| crystal | symmetry | functional | local spin moment on W [Bohr magnetons] |
|---|---|---|---|
| WCl4 | C2/m | vdW-DF-cx | 0.00 |
| WTe2 | Pmn21 | MS2 | 0.00 |